DFT results

## wurtzite ZnO with Cd on 25% of the cation sites, (0001) film at -3% biaxial strain, one quasi-random Zn36Cd12O48 cell, uniform polarization reversal through the layered hexagonal structure
r²SCAN+rVV10 results
cell volume per cation at the saddle point: 25.11 Å³
saddle-point c/a ratio: 1.737
calculated Eg (at the transition state): 0.8 eV

## wurtzite ZnO with Se on 4.17% of the anion sites, stress-free, Zn48O46Se2 cell, uniform polarization reversal through the layered hexagonal structure
r²SCAN+rVV10 results
cell volume per cation at the saddle point: 23.23 Å³
saddle-point c/a ratio: 1.331
calculated Eg (at the transition state): 1.1 eV

## polar orthorhombic (Pca21) ZrO2 with Be on 3.12% of the cation sites and compensating vacancies on 1.56% of the O sites, (001) film at +2% biaxial strain, one quasi-random Zr31BeO63 cell, uniform polarization reversal with oxygen crossing the cation planes, through Pbcm
r²SCAN+rVV10 results
cell volume per cation at the saddle point: 33.49 Å³
calculated Eg (at the transition state): 3.2 eV

## wurtzite AlN with Zn on 16.7% of the cation sites and Ti on 16.7% of the cation sites, (0001) film at -3% biaxial strain, one quasi-random Al32Zn8Ti8N48 cell, uniform polarization reversal through the layered hexagonal structure
r²SCAN+rVV10 results
cell volume per cation at the saddle point: 19.43 Å³
saddle-point c/a ratio: 1.553
calculated Eg (at the transition state): 1.1 eV

## AlN (wurtzite), Zn content 8.33% and Ti content 8.33% of cation sites, (0001)-oriented film at +1% epitaxial strain, biaxial, one Al40Zn4Ti4N48 special quasirandom structure, uniform switching through the hexagonal layered (h-BN-type) phase
r²SCAN+rVV10 results
cell volume per cation at the saddle point: 19.16 Å³
saddle-point c/a ratio: 1.390
calculated Eg (at the transition state): 1.4 eV

## polar orthorhombic (Pca21) HfO2 with Ce on 6.25% of the cation sites, (001) thin film, +3% epitaxial strain, one Hf30Ce2O64 SQS supercell, lowest unconstrained path found for ferroelectric switching of 32 f.u.
r²SCAN+rVV10 results
cell volume per cation at the saddle point: 35.26 Å³
calculated Eg (at the transition state): 2.3 eV

## gallium-doped ZrO2, antipolar orthorhombic phase (Pbca), 6.25% of cation sites doped, 1.56% of oxygen sites vacant as compensation, on a (001) polar-phase template at -3% epitaxial strain, in its own energetically favored orientation, one Zr30Ga2O63 quasirandom configuration
r²SCAN+rVV10 results
V per cation: 33.03 Å³
σin-plane, mean (+ tensile, − compressive): -3.5 GPa

## HfO2:Gd (Pca2₁, 6.25% cation-site substitution, 1.56% of O sites vacant for charge balance), (001) epitaxial film, biaxial strain of -1%, alloy modelled by one Hf30Gd2O63 SQS, spatially uniform switching by oxygen transit through the metal planes, via Pbcm
r²SCAN+rVV10 results
remark: 4f levels left out
cell volume per cation at the saddle point: 32.65 Å³
calculated Eg (at the transition state): 3.8 eV

## polar orthorhombic (Pca21) ZrO2, (101) film at -2% biaxial strain, uniform polarization reversal with the polar and spacer layers swapping roles
r²SCAN+rVV10 results
cell volume per cation at the saddle point: 34.46 Å³
calculated Eg (at the transition state): 4.7 eV

## ZrO2:Sr (Pca2₁, 6.25% cation-site substitution, 3.12% of O sites vacant for charge balance), on a (111) polar-phase template at +2% epitaxial strain, in its own energetically favored orientation, one Zr30Sr2O62 quasirandom configuration
r²SCAN+rVV10 results
remark: the best-oriented polar phase is strongly distorted
V per cation: 34.92 Å³
σin-plane, mean (+ tensile, − compressive): 3.1 GPa

## BeO (wurtzite), Zn content 41.7% of cation sites, stress-free, one Be28Zn20O48 SQS, most favourable unconstrained ferroelectric reversal path identified in a cell of 48 f.u.
r²SCAN+rVV10 results
cell volume per cation at the saddle point: 17.68 Å³
saddle-point c/a ratio: 1.649
calculated Eg (at the transition state): 3.2 eV

## Hf0.5Zr0.5O2:(Ta,N) in the polar Pca2₁ phase, 12.5% cation-site Ta and 6.25% anion-site N, stress-free boundary conditions, one quasirandom Hf14Zr14Ta4O60N4 simulation cell, whole-cell polarization switching that swaps polar and spacer layers
r²SCAN+rVV10 results
remark: another path to the same state is lower
cell volume per cation at the saddle point: 35.33 Å³
calculated Eg (at the transition state): 3.6 eV

## polar Pca2₁ HfO2 with cation-site fractions of 12.5% Al and 6.25% Mo, stress-free boundary conditions, one quasirandom Hf26Al4Mo2O64 simulation cell, whole-cell polarization switching that swaps polar and spacer layers
r²SCAN+rVV10 results
cell volume per cation at the saddle point: 33.82 Å³
calculated Eg (at the transition state): 2.3 eV

## GaN (wurtzite), Li content 8.33% and Zr content 16.7% of cation sites, stress-free, one Ga36Zr8Li4N48 SQS, most favourable unconstrained ferroelectric reversal path identified in a cell of 48 f.u.
r²SCAN+rVV10 results
cell volume per cation at the saddle point: 24.42 Å³
saddle-point c/a ratio: 1.607
calculated Eg (at the transition state): 1.6 eV

## polar orthorhombic Hf0.5Zr0.5O2 (Pca2₁) with N on 3.12% of anion sites, charge-compensated by vacancies on 1.56% of O sites, (111) thin film, in-plane biaxial strain +2%, one Hf16Zr16O61N2 quasirandom supercell, homogeneous ferroelectric switching along the polar/spacer layer-exchange path
r²SCAN+rVV10 results
cell volume per cation at the saddle point: 34.23 Å³
calculated Eg (at the transition state): 3.5 eV

## wurtzite Zn0.67Mg0.33O with Se on 4.17% of the anion sites, stress-free, one quasi-random Zn32Mg16O46Se2 cell
r²SCAN+rVV10 results
V per cation: 24.07 Å³
c/a: 1.592
⟨u⟩: 0.3834

## ZrO2:(V,N) in the polar Pca2₁ phase, 6.25% cation-site V and 3.12% anion-site N, zero pressure, one Zr30V2O62N2 SQS
r²SCAN+rVV10 results
V per cation: 33.82 Å³
mean polar displacement of the anions from their fluorite sites: 0.263 angstrom

## polar orthorhombic (Pca21) HfO2 with uncompensated vacancies on 3.12% of the O sites, (111) film at +2% biaxial strain, Hf32O62 cell, uniform polarization reversal with oxygen crossing the cation planes, through Pbcm
r²SCAN+rVV10 results
cell volume per cation at the saddle point: 32.98 Å³
calculated Eg (at the transition state): 1.9 eV

## polar Pca2₁ ZrO2 with cation-site fractions of 3.12% Ca and 3.12% W, stress-free boundary conditions, one quasirandom Zr30CaWO64 simulation cell, whole-cell polarization switching that swaps polar and spacer layers
r²SCAN+rVV10 results
cell volume per cation at the saddle point: 34.14 Å³
calculated Eg (at the transition state): 3.2 eV

## polar orthorhombic (Pca21) ZrO2 with Ce on 12.5% of the cation sites, (001) epitaxial film, biaxial strain of 0%, alloy modelled by one Zr28Ce4O64 SQS, spatially uniform switching by oxygen transit through the metal planes, via Pbcm
r²SCAN+rVV10 results
cell volume per cation at the saddle point: 34.02 Å³
calculated Eg (at the transition state): 2.3 eV

## polar orthorhombic (Pca21) ZrO2 with Gd on 12.5% of the cation sites and compensating vacancies on 3.12% of the O sites, (001) film at +2% biaxial strain, one quasi-random Zr28Gd4O62 cell, uniform polarization reversal with the polar and spacer layers swapping roles
r²SCAN+rVV10 results
remark: a more distorted form of the stress-free polar phase is lower; 4f levels left out
cell volume per cation at the saddle point: 35.81 Å³
calculated Eg (at the transition state): 3.9 eV

## Ca-doped rocksalt ZnS with 50% of the cation sites substituted, zero pressure, one Zn24Ca24S48 SQS
r²SCAN+rVV10 results
V per cation: 40.30 Å³

## layered hexagonal (held flat) Zn0.67Mg0.33O with Ge on 4.17% of the cation sites and compensating vacancies on 4.17% of the cation sites, stress-free, one quasi-random Zn28Mg16Ge2O48 cell
r²SCAN+rVV10 results
V per cation: 22.05 Å³
c/a: 1.256

## GaN in the NaCl (B1) structure containing 8.33% beryllium and 8.33% hafnium on the metal sites, zero pressure, one Ga40Be4Hf4N48 SQS
r²SCAN+rVV10 results
V per cation: 19.14 Å³

## polar Pca2₁ ZrO2 with cation-site fractions of 3.12% Ge and 3.12% Ti, stress-free boundary conditions, one quasirandom Zr30GeTiO64 simulation cell, whole-cell polarization switching that swaps polar and spacer layers
r²SCAN+rVV10 results
cell volume per cation at the saddle point: 33.85 Å³
calculated Eg (at the transition state): 3.7 eV

## Be-Ge co-doped h-BN-like GaN (16.7% Be, 16.7% Ge of cation sites), constrained to be planar, zero pressure, one Ga32Be8Ge8N48 SQS
r²SCAN+rVV10 results
V per cation: 21.30 Å³
c/a: 1.494

## polar orthorhombic (Pca21) HfO2 with Sc on 6.25% of the cation sites and V on 6.25% of the cation sites, stress-free, one quasi-random Hf28Sc2V2O64 cell, uniform polarization reversal with the polar and spacer layers swapping roles
r²SCAN+rVV10 results
remark: another path to the same state is lower
cell volume per cation at the saddle point: 34.72 Å³
calculated Eg (at the transition state): 2.4 eV

## Ca-Hf co-doped h-BN-like AlN (8.33% Ca, 8.33% Hf of cation sites), constrained to be planar, wz (0001) in-plane lattice, ε∥ = -3%, 1 SQS, Al40Ca4Hf4N48
r²SCAN+rVV10 results
V per cation: 20.66 Å³
c/a: 1.591
σin-plane, mean (+ tensile, − compressive): -39.4 GPa

## Sr-doped ferroelectric HfO2 (Pca21, 6.25% cation substitution, 3.12% of O sites vacant for charge compensation) with dopants filling adjacent (001) cation planes one after another, stress-free Hf30Sr2O62 supercell, lowest-barrier unconstrained polarization reversal pathway found in 32 f.u.
r²SCAN+rVV10 results
cell volume per cation at the saddle point: 33.77 Å³
calculated Eg (at the transition state): 4.4 eV

## ZnO (wurtzite), Be content 8.33% of cation sites, (0001)-oriented film at +3% biaxial strain, single Zn44Be4O48 special quasirandom structure
r²SCAN+rVV10 results
V per cation: 23.01 Å³
c/a: 1.515
⟨u⟩: 0.3956
σin-plane, mean (+ tensile, − compressive): 6.5 GPa

## AlN in the NaCl (B1) structure containing 8.33% boron and 8.33% gadolinium on the metal sites, zero pressure, one Al40B4Gd4N48 SQS
r²SCAN+rVV10 results
V per cation: 18.13 Å³

## ZrO2:Tm (Pca2₁, 6.25% cation-site substitution, 1.56% of O sites vacant for charge balance), zero pressure, one Zr30Tm2O63 SQS
r²SCAN+rVV10 results
V per cation: 34.20 Å³
mean polar displacement of the anions from their fluorite sites: 0.270 angstrom